Ti3MoRu3Co (P4mm) by BLYP → density of states within about 0.2 eV of the Fermi energy 0.989 states/eV per atom
Ge1 S3 Sn1 (#162) by vdW-DF3-opt1 → density of states within about 0.2 eV of the Fermi energy 0.464 states/eV per atom
As2 Mg2 Sc1 (#164), (10-10) plane strained biaxially by -1% by rVV10 → density of states within about 0.2 eV of the Fermi energy 0.495 states/eV per atom, E_strain 1.305 meV/atom, half-trace of the in-plane stress tensor (compression negative) -1.033 GPa
Se6 Sn1 Ta1 Zr1 (#8) by optB86b-vdW → density of states within about 0.2 eV of the Fermi energy 0.259 states/eV per atom
Co2 Fe1 Sn1 (#123), (001) plane strained biaxially by -1.6% by optPBE-vdW → density of states within about 0.2 eV of the Fermi energy 0.938 states/eV per atom, ⟨vF⟩ 2.383 10⁵ m/s, spin polarization near the Fermi level -55.39 %, largest local magnetic moment (spin contribution) 2.771 μ_B, E_strain 2.981 meV/atom, half-trace of the in-plane stress tensor (compression negative) -1.407 GPa
dihafnium sulfide (Hf2S) (#194) by r²SCAN (remark: doubtful) → density of states within about 0.2 eV of the Fermi energy 0.423 states/eV per atom
PbNiPt2O6 (Cmmm) by r²SCAN → density of states within about 0.2 eV of the Fermi energy 0.425 states/eV per atom
Pt3Cu2 (R-3m), at 20 GPa by PBEsol → density of states within about 0.2 eV of the Fermi energy 0.758 states/eV per atom
BaIrRhO6 (P312), at 2 GPa by optPBE-vdW (remark: doubtful: the average over energy may be far from the value at the Fermi level itself, and can even change the other way) → density of states within about 0.2 eV of the Fermi energy 0.680 states/eV per atom
Sr2CuH6 (P-3m1) by HSE06 → density of states within about 0.2 eV of the Fermi energy 0.148 states/eV per atom
C1 N3 Ti4 (#65), uniaxial strain ε = -1.6% along [010] by PBEsol → density of states within about 0.2 eV of the Fermi energy 0.357 states/eV per atom, E_strain 4.536 meV/atom, tension-positive uniaxial stress -9.511 GPa
Al3NiRu (P3m1) by PBEsol → density of states within about 0.2 eV of the Fermi energy 0.622 states/eV per atom, GH 67.20 GPa, E_Hill 174.9 GPa, single-crystal elastic constant C11 223.0 GPa, single-crystal elastic constant C12 102.9 GPa, single-crystal elastic constant C13 96.07 GPa